Simulation summary

diamond-cubic Ge (Fd3̄m), C–O complex (C_Ge–Oᵢ), at the measured lattice, charge 0 / r²SCAN (remark: such values missed their lab check; one k-point can split like atoms by about 0.3 eV) / initial-state Ge 2p binding-energy shift from the perfect crystal (one atom 1.3 Å from the defect's centre): 0.10 eV / initial-state Ge 2p binding-energy shift from the perfect crystal (mean over 2 atoms 2.4 Å from the defect's centre): 0.47 eV / initial-state Ge 2p binding-energy shift from the perfect crystal (one atom 3.2 Å from the defect's centre): -0.17 eV / initial-state Ge 2p binding-energy shift from the perfect crystal (one atom 3.3 Å from the defect's centre): 0.26 eV / initial-state Ge 2p binding-energy shift from the perfect crystal (one atom 3.4 Å from the defect's centre, the lower in value of 2 sorts there): -0.03 eV / initial-state Ge 2p binding-energy shift from the perfect crystal (one atom 3.4 Å from the defect's centre, the higher in value of 2 sorts there): 0.09 eV